Computed values

compound & symmetry & method & remark & Bi–neighbour distance averaged over the 6 closest atoms [Å] \\
\hline
Ge2BiSbTe5 & Cm & r²SCAN & doubtful: the k-mesh, or the interpolation on it, may be too coarse & 3.169 \\